## ZrCu7Al5 in C2, neutral Cu vacancy (site 1 of 3), 26-atom cell, from the pure elements
DFT-PBEsol results
defect formation enthalpy ΔHf: 1.7 eV